Simulation summary

formula & space group & method & total magnetic moment per atom [μ_B/atom] \\
\hline
ZnFeO$_2$ & Pna2$_1$, no. 33 & r²SCAN+U & 0.00 \\
WSi & Pnma & r²SCAN & 0.00 \\
CsPbAsSe$_3$ & P2$_1$3, no. 198 & r²SCAN+rVV10 & 0.00 \\
KBi$_2$ScHfOs$_2$O$_{12}$ & R3, no. 146 & HSE06 & 0.00 \\
MoSe & P2$_1$/m, no. 11 & r²SCAN+rVV10 & 0.00 \\
ScVO$_4$ & P2$_1$2$_1$2, no. 18 & r²SCAN & 0.00 \\
LaMn$_3$AlN$_4$ & P2$_1$/c, no. 14 & r²SCAN & 0.00 \\
Au$_3$TaSe$_4$ & P$\bar{4}$3m, no. 215 & r²SCAN+rVV10 & 0.00 \\
HfPdGe & P$\bar{6}$2m, no. 189 & r²SCAN & 0.00 \\
RaSiF6 & F-43m & r²SCAN & 0.00 \\
ZrSiSe$_4$ & P2/m, no. 10 & r²SCAN+rVV10 & 0.00 \\
Cu$_2$HfRuS$_5$ & Pnma, no. 62 & r²SCAN+rVV10 & 0.00 \\